Relaxed structures from a DFT study of the ligand transfer F* + Sn(acac)2 → acac* + SnF(acac), which hands acac to a top Al atom (originally bonded to 5 F) on α-AlF3(01-12) at its fivefold site

They can include metastable forms and reference structures, such as a clean host or a free molecule. Learned potentials proposed many of the starting structures, and made any amorphous part.

A slab (Al48C10F144H14O4Sn), relaxed in r2SCAN+rVV10 with the first 56 atoms held:
221
Lattice="13.872 0 0 0.5614 13.8607 0 0 0 30" pbc="T T F"
F 6.68 0.451 6
F 13.616 0.451 6.001
F 3.353 3.916 6
F 10.285 3.914 6.001
F 6.958 7.379 6.001
F 13.898 7.383 6
F 3.633 10.847 6
F 10.57 10.849 6
F 1.965 0.369 7.363
F 8.901 0.369 7.363
F 3.991 1.794 7.396
F 10.927 1.794 7.397
F 5.574 3.834 7.363
F 12.509 3.834 7.362
F 0.663 5.26 7.395
F 7.6 5.259 7.396
F 2.246 7.3 7.363
F 9.181 7.299 7.362
F 4.272 8.725 7.396
F 11.207 8.725 7.395
F 5.854 10.765 7.363
F 12.791 10.765 7.363
F 0.944 12.19 7.396
F 7.88 12.19 7.396
Al 0.153 0.141 7.579
Al 7.089 0.141 7.579
Al 3.762 3.606 7.579
Al 10.697 3.606 7.58
Al 0.434 7.072 7.579
Al 7.37 7.071 7.579
Al 4.042 10.536 7.579
Al 10.978 10.537 7.579
Al 3.605 0.18 7.966
Al 10.541 0.18 7.967
Al 0.277 3.646 7.966
Al 7.214 3.645 7.967
Al 3.886 7.111 7.966
Al 10.822 7.111 7.965
Al 0.559 10.576 7.966
Al 7.494 10.576 7.966
F 6.93 1.913 8.076
F 13.866 1.913 8.076
F 2.002 3.298 8.083
F 8.938 3.297 8.086
F 3.603 5.378 8.076
F 10.539 5.378 8.075
F 5.611 6.763 8.085
F 12.546 6.763 8.082
F 7.211 8.843 8.075
F 14.147 8.843 8.077
F 2.283 10.227 8.084
F 9.219 10.228 8.083
F 3.883 12.308 8.076
F 10.819 12.308 8.077
F 5.891 13.693 8.084
F 12.827 13.693 8.084
F 4.152 3.337 9.413
F 0.816 6.796 9.416
F 7.746 6.81 9.426
F 4.421 10.265 9.425
F 11.355 10.262 9.413
F 8.031 13.734 9.418
F 11.053 3.365 9.466
F 1.077 13.747 9.457
F 3.297 0.607 9.612
F 10.244 0.602 9.617
F 6.92 4.077 9.619
F 13.839 4.063 9.612
F 3.567 7.545 9.612
F 10.503 7.517 9.617
F 7.17 11.001 9.613
F 14.111 11 9.61
F 2.139 4.066 10.842
F 5.464 0.604 10.863
F 12.404 0.588 10.942
F 0.687 2.003 10.919
F 7.606 2.024 10.884
F 4.277 5.492 10.869
F 11.208 5.479 10.948
F 5.732 7.54 10.875
F 12.671 7.526 10.865
F 0.943 8.935 10.858
F 7.876 8.953 10.886
F 2.412 10.984 10.878
F 9.336 10.996 10.868
F 4.569 12.405 10.874
F 11.491 12.403 10.861
F 9.07 4.074 10.954
Al 7.213 0.283 11.13
Al 3.882 3.744 11.121
Al 0.547 7.199 11.126
Al 7.484 7.213 11.14
Al 4.161 10.675 11.14
Al 11.093 10.672 11.121
Al 0.284 0.268 11.218
Al 10.825 3.734 11.235
Al 3.752 0.279 11.34
Al 0.425 3.736 11.336
Al 4.019 7.217 11.341
Al 0.692 10.664 11.329
Al 7.625 10.683 11.343
Al 10.682 0.272 11.352
Al 7.354 3.754 11.36
Al 10.955 7.21 11.352
F 3.501 2.044 11.611
F 10.422 2.02 11.626
F 5.594 3.43 11.6
F 12.562 3.399 11.611
F 7.087 5.522 11.619
F 14.047 5.506 11.605
F 2.268 6.892 11.613
F 9.195 6.903 11.624
F 3.773 8.978 11.622
F 10.698 8.98 11.592
F 12.809 10.34 11.602
F 5.875 10.353 11.62
F 7.375 12.444 11.613
F 14.324 12.408 11.627
F 2.58 13.787 11.609
F 9.481 13.805 11.596
F 6.909 0.751 12.87
F 3.582 4.237 12.852
F 7.156 7.686 12.881
F 14.108 7.665 12.87
F 3.858 11.14 12.893
F 10.769 11.132 12.857
F 0.04 0.679 12.964
F 0.901 3.515 13.036
F 10.574 4.13 12.978
F 1.094 10.32 13.037
F 4.754 13.843 13.046
F 7.678 3.491 13.088
F 4.409 6.96 13.07
F 11.36 7.012 13.066
F 7.996 10.406 13.073
F 11.579 13.799 13.063
F 2.187 0.672 14.31
F 11.214 2.084 14.349
F 4.309 2.162 14.317
F 12.735 4.184 14.263
F 1.251 12.468 14.287
F 2.384 7.605 14.404
F 9.309 7.632 14.413
F 11.49 9.091 14.445
F 12.941 11.031 14.354
F 8.141 12.542 14.395
Al 7.309 0.426 14.515
F 9.049 0.622 14.478
Al 3.985 3.885 14.489
F 5.722 4.132 14.498
F 0.966 5.631 14.496
F 7.852 5.639 14.467
Al 0.64 7.366 14.517
Al 7.576 7.371 14.524
F 4.523 9.093 14.468
Al 4.246 10.84 14.55
Al 11.192 10.818 14.496
F 5.994 11.047 14.475
Al 0.457 0.36 14.71
Al 11.004 3.838 14.741
Al 3.887 0.437 14.849
Al 0.537 3.858 14.825
Al 0.827 10.806 14.813
Al 10.851 0.395 14.878
Al 7.509 3.866 14.928
Al 4.14 7.329 14.894
Al 11.077 7.334 14.897
Al 7.775 10.807 14.897
F 12.603 0.026 15.038
F 9.252 3.535 15.049
F 10.737 5.596 15.029
F 5.682 0.086 15.096
F 0.222 2.11 15.052
F 7.156 2.058 15.145
F 2.371 3.543 15.087
F 3.823 5.535 15.099
F 12.9 7.044 15.115
F 5.94 7.054 15.113
F 0.52 9.018 15.143
F 2.61 10.501 15.113
F 9.562 10.481 15.074
F 11.069 12.431 15.146
F 7.432 9.016 15.156
F 4.121 12.492 15.159
F 0.89 0.029 16.4
F 3.654 0.959 16.43
O 11.531 3.617 16.429
F 0.456 11.257 16.425
F 10.592 0.733 16.504
O 0.289 4.245 16.535
F 7.242 4.243 16.54
F 3.818 7.671 16.502
F 10.802 7.746 16.496
F 7.546 11.244 16.501
H 4.152 9.758 17.128
H 5.67 10.75 17.329
C 11.63 3.366 17.662
C 0.215 3.687 17.696
H 2.087 2.74 17.85
C 4.717 10.441 17.765
O 2.617 11.476 17.95
H 10.007 2.124 18.12
H 9.62 3.837 18.145
C 3.881 11.616 18.159
Sn 1.016 12.804 18.222
C 12.891 3.314 18.291
C 10.38 3.105 18.428
C 1.515 3.493 18.403
H 2.089 4.422 18.383
H 4.264 1.857 18.707
H 4.968 9.854 18.654
C 4.489 12.737 18.705
H 5.567 12.721 18.787
O 1.997 0.219 19.038
C 3.265 0.047 19.085
H 12.924 2.984 19.319
H 1.389 3.144 19.424
H 10.542 3.118 19.503
C 4.069 1.21 19.567
H 5.028 0.898 19.976
H 3.509 1.781 20.305

A slab (Al48C10F144H14O4Sn), relaxed in r2SCAN+rVV10 with the first 56 atoms held:
221
Lattice="13.872 0 0 0.5614 13.8607 0 0 0 30" pbc="T T F"
F 6.68 0.451 6
F 13.616 0.451 6.001
F 3.353 3.916 6
F 10.285 3.914 6.001
F 6.958 7.379 6.001
F 13.898 7.383 6
F 3.633 10.847 6
F 10.57 10.849 6
F 1.965 0.369 7.363
F 8.901 0.369 7.363
F 3.991 1.794 7.396
F 10.927 1.794 7.397
F 5.574 3.834 7.363
F 12.509 3.834 7.362
F 0.663 5.26 7.395
F 7.6 5.259 7.396
F 2.246 7.3 7.363
F 9.181 7.299 7.362
F 4.272 8.725 7.396
F 11.207 8.725 7.395
F 5.854 10.765 7.363
F 12.791 10.765 7.363
F 0.944 12.19 7.396
F 7.88 12.19 7.396
Al 0.153 0.141 7.579
Al 7.089 0.141 7.579
Al 3.762 3.606 7.579
Al 10.697 3.606 7.58
Al 0.434 7.072 7.579
Al 7.37 7.071 7.579
Al 4.042 10.536 7.579
Al 10.978 10.537 7.579
Al 3.605 0.18 7.966
Al 10.541 0.18 7.967
Al 0.277 3.646 7.966
Al 7.214 3.645 7.967
Al 3.886 7.111 7.966
Al 10.822 7.111 7.965
Al 0.559 10.576 7.966
Al 7.494 10.576 7.966
F 6.93 1.913 8.076
F 13.866 1.913 8.076
F 2.002 3.298 8.083
F 8.938 3.297 8.086
F 3.603 5.378 8.076
F 10.539 5.378 8.075
F 5.611 6.763 8.085
F 12.546 6.763 8.082
F 7.211 8.843 8.075
F 14.147 8.843 8.077
F 2.283 10.227 8.084
F 9.219 10.228 8.083
F 3.883 12.308 8.076
F 10.819 12.308 8.077
F 5.891 13.693 8.084
F 12.827 13.693 8.084
F 4.153 3.338 9.414
F 0.819 6.795 9.413
F 7.745 6.81 9.426
F 4.422 10.265 9.424
F 11.353 10.262 9.413
F 8.032 13.735 9.418
F 11.055 3.364 9.461
F 1.077 13.748 9.46
F 3.291 0.613 9.609
F 10.243 0.6 9.617
F 6.917 4.076 9.619
F 13.842 4.062 9.613
F 3.569 7.543 9.614
F 10.501 7.516 9.617
F 7.169 11.001 9.613
F 14.114 11.001 9.611
F 2.142 4.066 10.844
F 5.462 0.606 10.852
F 12.403 0.589 10.943
F 0.687 2.003 10.918
F 7.604 2.024 10.888
F 9.069 4.073 10.945
F 4.279 5.491 10.875
F 11.209 5.479 10.946
F 5.733 7.538 10.879
F 12.67 7.523 10.859
F 0.945 8.937 10.855
F 7.875 8.953 10.889
F 2.413 10.987 10.872
F 9.333 10.995 10.867
F 4.567 12.408 10.873
F 11.488 12.401 10.863
Al 7.211 0.284 11.131
Al 3.883 3.745 11.122
Al 0.548 7.2 11.12
Al 7.486 7.212 11.141
Al 4.159 10.676 11.138
Al 11.093 10.671 11.124
Al 0.281 0.27 11.223
Al 10.825 3.732 11.226
Al 3.749 0.282 11.328
Al 0.427 3.735 11.339
Al 4.02 7.217 11.344
Al 0.694 10.665 11.336
Al 7.624 10.685 11.344
Al 10.681 0.27 11.354
Al 7.355 3.754 11.359
Al 10.956 7.21 11.353
F 3.504 2.046 11.613
F 10.42 2.02 11.621
F 5.595 3.431 11.604
F 12.561 3.399 11.608
F 7.089 5.521 11.62
F 14.049 5.505 11.603
F 2.269 6.892 11.613
F 9.197 6.901 11.627
F 3.773 8.978 11.622
F 10.699 8.978 11.591
F 12.809 10.338 11.599
F 5.872 10.355 11.62
F 7.372 12.446 11.612
F 14.325 12.412 11.63
F 2.58 13.791 11.612
F 9.477 13.808 11.599
F 6.891 0.749 12.873
F 3.583 4.231 12.858
F 7.163 7.684 12.883
F 14.102 7.672 12.854
F 3.852 11.136 12.889
F 10.756 11.12 12.857
F 0.034 0.689 12.971
F 0.908 3.501 13.035
F 10.564 4.138 12.965
F 1.113 10.335 13.041
F 4.765 13.858 13.034
F 7.684 3.488 13.087
F 4.413 6.961 13.075
F 11.358 7.019 13.073
F 7.99 10.414 13.075
F 11.585 13.786 13.06
F 12.743 4.192 14.229
F 2.184 0.697 14.285
F 11.209 2.08 14.298
F 12.934 11.037 14.286
F 1.246 12.484 14.305
F 9.04 0.616 14.44
F 4.3 2.167 14.369
F 0.979 5.631 14.428
F 2.393 7.601 14.404
F 9.314 7.622 14.443
F 8.113 12.548 14.417
Al 7.303 0.432 14.517
Al 3.983 3.899 14.497
F 5.723 4.13 14.497
F 7.853 5.637 14.454
Al 0.645 7.364 14.493
Al 7.579 7.368 14.527
F 4.52 9.094 14.476
F 11.488 9.09 14.49
Al 4.235 10.84 14.547
Al 11.198 10.825 14.498
F 5.983 11.05 14.474
Al 0.449 0.371 14.721
Al 11.012 3.824 14.709
Al 3.876 0.43 14.812
Al 0.532 3.876 14.824
Al 0.806 10.817 14.833
Al 10.845 0.401 14.876
Al 7.517 3.868 14.923
Al 4.143 7.337 14.9
Al 11.087 7.324 14.911
Al 7.769 10.805 14.905
F 10.749 5.579 15.032
F 5.661 0.117 15.112
F 12.6 0.061 15.059
F 0.232 2.136 15.082
F 7.162 2.063 15.149
F 9.264 3.536 15.056
F 2.369 3.558 15.101
F 3.83 5.543 15.114
F 12.913 7.022 15.11
F 5.942 7.053 15.12
F 0.521 9.003 15.11
F 7.431 9.013 15.148
F 2.616 10.516 15.148
F 9.559 10.494 15.071
F 4.109 12.511 15.113
F 11.077 12.438 15.15
F 0.933 0.056 16.398
F 3.57 0.918 16.429
O 11.629 3.557 16.364
F 14.262 11.186 16.413
F 10.533 0.784 16.48
F 7.254 4.258 16.533
O 0.346 4.365 16.522
F 3.813 7.679 16.512
F 10.828 7.69 16.524
F 7.529 11.215 16.509
H 5.343 11.015 17.054
H 4.362 9.538 17.467
C 11.61 3.588 17.627
C 14.003 4.221 17.78
C 4.699 10.523 17.789
H 9.547 3.999 17.896
H 10.01 2.321 18.093
O 3.819 12.68 18.063
Sn 1.991 0.47 18.239
C 3.566 11.419 18.173
C 10.316 3.347 18.319
C 12.794 3.838 18.347
H 2.165 3.999 18.351
H 1.544 5.63 18.501
H 2.282 9.796 18.591
C 2.366 10.874 18.604
C 1.291 4.578 18.657
H 5.358 10.38 18.652
H 13.028 11.323 18.796
C 1.235 11.611 18.974
O 1.185 12.889 19.019
H 13.91 9.837 19.222
H 10.383 3.493 19.394
H 12.738 3.817 19.425
C 13.853 10.911 19.378
H 1.089 4.406 19.711
H 13.649 11.119 20.431

A slab (Al48C5F143H7O2), relaxed in r2SCAN+rVV10 with the first 56 atoms held:
205
Lattice="13.872 0 0 0.5614 13.8607 0 0 0 30" pbc="T T F"
F 6.68 0.451 6
F 13.616 0.451 6.001
F 3.353 3.916 6
F 10.285 3.914 6.001
F 6.958 7.379 6.001
F 13.898 7.383 6
F 3.633 10.847 6
F 10.57 10.849 6
F 1.965 0.369 7.363
F 8.901 0.369 7.363
F 3.991 1.794 7.396
F 10.927 1.794 7.397
F 5.574 3.834 7.363
F 12.509 3.834 7.362
F 0.663 5.26 7.395
F 7.6 5.259 7.396
F 2.246 7.3 7.363
F 9.181 7.299 7.362
F 4.272 8.725 7.396
F 11.207 8.725 7.395
F 5.854 10.765 7.363
F 12.791 10.765 7.363
F 0.944 12.19 7.396
F 7.88 12.19 7.396
Al 0.153 0.141 7.579
Al 7.089 0.141 7.579
Al 3.762 3.606 7.579
Al 10.697 3.606 7.58
Al 0.434 7.072 7.579
Al 7.37 7.071 7.579
Al 4.042 10.536 7.579
Al 10.978 10.537 7.579
Al 3.605 0.18 7.966
Al 10.541 0.18 7.967
Al 0.277 3.646 7.966
Al 7.214 3.645 7.967
Al 3.886 7.111 7.966
Al 10.822 7.111 7.965
Al 0.559 10.576 7.966
Al 7.494 10.576 7.966
F 6.93 1.913 8.076
F 13.866 1.913 8.076
F 2.002 3.298 8.083
F 8.938 3.297 8.086
F 3.603 5.378 8.076
F 10.539 5.378 8.075
F 5.611 6.763 8.085
F 12.546 6.763 8.082
F 7.211 8.843 8.075
F 14.147 8.843 8.077
F 2.283 10.227 8.084
F 9.219 10.228 8.083
F 3.883 12.308 8.076
F 10.819 12.308 8.077
F 5.891 13.693 8.084
F 12.827 13.693 8.084
F 4.147 3.338 9.417
F 0.817 6.803 9.421
F 7.746 6.809 9.425
F 4.42 10.271 9.424
F 11.356 10.265 9.417
F 1.099 13.726 9.418
F 8.025 13.735 9.423
F 11.056 3.361 9.462
F 3.292 0.605 9.615
F 10.224 0.597 9.614
F 6.921 4.07 9.62
F 13.845 4.077 9.611
F 3.571 7.54 9.614
F 10.508 7.517 9.617
F 7.176 10.999 9.615
F 14.117 11 9.615
F 5.455 0.599 10.881
F 12.397 0.585 10.867
F 0.688 2.009 10.861
F 7.604 2.016 10.888
F 2.141 4.069 10.858
F 4.279 5.488 10.878
F 11.214 5.475 10.942
F 5.734 7.536 10.876
F 12.675 7.523 10.866
F 0.946 8.944 10.883
F 7.878 8.95 10.887
F 2.408 10.993 10.878
F 9.34 10.995 10.875
F 4.554 12.414 10.884
F 11.491 12.402 10.864
F 9.073 4.065 10.952
Al 0.274 0.277 11.129
Al 7.211 0.279 11.139
Al 3.886 3.745 11.13
Al 0.55 7.201 11.134
Al 7.487 7.209 11.142
Al 4.16 10.675 11.139
Al 11.094 10.669 11.132
Al 10.829 3.732 11.231
Al 3.742 0.284 11.349
Al 10.681 0.268 11.345
Al 0.429 3.739 11.338
Al 4.023 7.215 11.347
Al 0.693 10.674 11.348
Al 7.356 3.748 11.362
Al 10.959 7.207 11.353
Al 7.629 10.678 11.351
F 3.494 2.047 11.614
F 10.433 2.014 11.622
F 5.596 3.423 11.6
F 12.568 3.389 11.603
F 7.091 5.515 11.616
F 14.052 5.502 11.619
F 2.271 6.89 11.612
F 9.2 6.896 11.619
F 3.772 8.978 11.618
F 10.705 8.977 11.595
F 5.874 10.356 11.616
F 12.813 10.351 11.611
F 7.376 12.44 11.614
F 14.324 12.438 11.616
F 2.551 13.816 11.614
F 9.484 13.804 11.609
F 6.896 0.74 12.877
F 13.837 0.756 12.864
F 3.59 4.217 12.87
F 7.162 7.676 12.879
F 14.112 7.666 12.873
F 3.85 11.142 12.88
F 10.783 11.129 12.87
F 0.891 3.463 13.043
F 10.585 4.126 12.972
F 4.125 0.007 13.073
F 7.681 3.477 13.085
F 4.411 6.95 13.072
F 11.367 7.003 13.063
F 1.088 10.397 13.068
F 8.011 10.407 13.074
F 11.636 13.803 13.053
F 11.233 2.072 14.32
F 12.751 4.151 14.255
F 2.114 0.641 14.43
F 9.053 0.624 14.416
F 4.263 2.145 14.394
F 7.854 5.623 14.448
F 2.391 7.585 14.4
F 9.315 7.61 14.405
F 4.535 9.084 14.439
F 11.486 9.087 14.442
F 5.998 11.039 14.428
F 12.943 11.037 14.401
F 1.229 12.542 14.384
F 8.144 12.54 14.418
Al 0.37 0.416 14.505
Al 7.311 0.418 14.523
Al 3.984 3.883 14.516
F 5.722 4.1 14.502
F 0.963 5.62 14.47
Al 0.647 7.361 14.52
Al 7.581 7.357 14.525
Al 4.256 10.824 14.528
Al 11.196 10.817 14.518
Al 11.011 3.827 14.736
Al 3.883 0.407 14.907
Al 10.831 0.402 14.875
Al 0.54 3.865 14.852
Al 7.518 3.856 14.929
Al 4.149 7.334 14.907
Al 11.082 7.328 14.897
Al 0.828 10.806 14.9
Al 7.766 10.797 14.915
F 9.265 3.519 15.04
F 10.755 5.582 15.026
F 5.676 0.091 15.098
F 12.637 0.072 15.102
F 0.245 2.07 15.121
F 2.356 3.549 15.092
F 3.833 5.532 15.119
F 5.946 7.039 15.108
F 12.904 7.032 15.111
F 0.528 9.005 15.137
F 7.442 9.002 15.14
F 2.63 10.502 15.105
F 9.565 10.494 15.096
F 4.13 12.47 15.144
F 11.076 12.455 15.127
F 7.172 2.047 15.153
O 11.581 3.575 16.399
F 3.591 0.849 16.491
F 10.545 0.766 16.482
F 7.268 4.249 16.534
O 0.312 4.273 16.548
F 3.826 7.717 16.497
F 10.8 7.734 16.492
F 0.537 11.242 16.481
F 7.478 11.216 16.5
C 11.612 3.466 17.66
C 0.178 3.891 17.775
H 9.581 3.943 18.026
H 9.977 2.236 18.099
H 2.126 3.165 18.164
C 12.838 3.541 18.349
C 10.332 3.233 18.377
H 1.914 4.877 18.501
C 1.432 3.9 18.585
H 12.829 3.344 19.41
H 10.442 3.3 19.456
H 1.257 3.664 19.631
